First-principles data

When MgHgGe2As4 (I-4) (-2.4% uniaxial strain along [001]) is calculated with DFT-HSE06, the theoretical E_g (direct) is 0.612 eV, the E(ε) − E(0) is 2.176 meV per atom and the uniaxial stress (tension positive) is -1.127 GPa.

When Mg3CdSSeTe2 (Cm) (under an applied pressure of 4 GPa) is calculated with DFT-r2SCAN, the lowest optical phonon frequency at Γ (imaginary shown as negative) is 49.37 cm-1, the mean high-frequency relative permittivity is 5.079 and the polarization-averaged long-wavelength refractive index is 2.254.

When hexagonal Gd2O2S (P-3m1) is calculated with mTASK, the net magnetic moment μ is 2.80 μ_B/atom.

We ran DFT-HSE06 on TiTa2Si2C5 (P3m1) (remark: without LO-TO splitting) and found that its highest-frequency Γ mode without LO–TO splitting is 818 cm-1.

When NiSiS3 (C2/m) (on the lattice of PdSiS3) is calculated with DFT (LDA), the theoretical E_g (direct) is 0.596 eV.

When Zr6Cr3NiIr2 (Cmmm) is calculated with r2SCAN+rVV10, the net magnetic moment μ is 0.29 μ_B/atom.

When Mg2SiGeP4 (I-4) is calculated with DFT-HSE06, the formation energy per atom is -0.43 eV atom⁻¹.

When TiTaV2Ge2 (P4mm) is calculated with DFT-PBEsol, the density of states N(E) averaged over approximately E_F ± 0.2 eV is 0.479 states/eV per atom, the modulus of rigidity (Hill average) is 48.77 GPa, the E_Hill is 134.6 GPa, the elastic stiffness constant C11 is 222.6 GPa, the elastic stiffness constant C12 is 218.4 GPa and the elastic stiffness constant C13 is 109.2 GPa.